First-principles data

Compound & Case & Theory & Remark & Result \\
\hline
hydroxylated m-HfO$_{2}$(001) slab with 7.6 bridge-bonded OH per nm² of surface & surface Hf atom (bonded to 6 O, and to O of the adsorbate; 1.0 Å below the adsorbate-free surface's top heavy atom) beside the adsorbed product of the step O-H* + O-MoO2Cl* → (O)2MoO2* + HCl (earlier: MoO2Cl2 binds at O-H and loses Cl as HCl), surface coverage 0.95 nm⁻² & PBEsol ΔSCF on r2SCAN+rVV10 geometries & its lab check passed, but had no case like this; the product may have lower forms; less sure for a transition metal in a compound & Hf 4f7/2 binding energy shift relative to the substrate peak -0.01 eV \\
amorphous Si$_{2}$N$_{2}$O terminated with 1.7 NH$_{2}$, 3.4 OH and 3.4 NH per nm² & Hf atom (bonded to 4 O, and to O of the surface) of intact adsorbed Hf(OMe)4, surface coverage 0.85 nm⁻² & HSE06 ΔSCF on r2SCAN+rVV10 geometries & not checked against measurements; one small patch, and a learned potential made the glass; the surface is metastable, as it has a lower form; less sure for a transition metal in a compound & ΔBE(Hf 4f7/2) relative to Hf coordinated to 4 O in gaseous Hf(OMe)4 -0.27 eV \\
β-Si$_{3}$N$_{4}$(0001) surface with 6.0 NH$_{2}$ and 6.0 NH groups per nm² & Hf atom (in a molecule with no bond to the surface; bonded to 4 N) of intact adsorbed Hf(NEt2)4, surface coverage 0.67 nm⁻² & HSE06 ΔSCF on r2SCAN+rVV10 geometries & not checked against measurements; less sure for a transition metal in a compound & core-level Hf 4f7/2 binding-energy shift (relative to Hf bonded to 4 N in gaseous Hf(NEt2)4) -0.58 eV \\
(0001) face of hexagonal-phase La$_{2}$O$_{3}$ after hydroxylation, with OH at an areal density of 10.0 nm⁻² & Hf atom (bonded to 4 Cl, and to 2 O of the surface) of intact adsorbed HfCl4, surface coverage 0.83 nm⁻² & HSE06 ΔSCF on r2SCAN+rVV10 geometries & not checked against measurements; one of several forms of this termination; the surface is metastable, as it has a lower form; a bond of the surface opens; a little less sure, as it converged slowly; less sure for a transition metal in a compound & Hf 4f7/2 binding energy shift relative to Hf bonded to 4 Cl in gas-phase HfCl$_{4}$ -3.98 eV \\
hydroxylated α-Al2O3(0001), with 15.3 bridging OH per nm² & Hf atom (in a molecule with no bond to the surface; bonded to 4 N) of intact adsorbed Hf(NEt2)4, coverage 0.73 per nm² & PBEsol ΔSCF on r2SCAN+rVV10 geometries & not checked against measurements; less sure for a transition metal in a compound & core-level Hf 4f7/2 binding-energy shift (relative to Hf bonded to 4 N in gaseous Hf(NEt2)4) -0.49 eV \\
uncovered (111) face of platinum & Hf atom (bonded to 4 Cl, and to 2 Pt of the surface) of intact adsorbed HfCl4, surface coverage 0.94 nm⁻² & RPBE ΔSCF on r2SCAN+rVV10 geometries & not checked against measurements; less sure for a transition metal in a compound & E$_{B}$(Hf 4f7/2) + Φ(adsorbate-free surface) − E$_{B}$(Hf 4f7/2 of Hf bonded to 4 Cl in gas-phase HfCl$_{4}$) -2.72 eV \\